First-principles data

Formula & Symmetry & Case & Theory & Smallest HSE06 direct gap between the first and second conduction bands near the band edge [eV] & Smallest vertical energy difference, up to 5 eV, between the electron band and the next band near the conduction band edge in HSE06 [eV] \\
\hline
Sb2Se2S & Pnma & carriers: electrons & hybrid DFT (HSE06) & 0.13 & 0.13 \\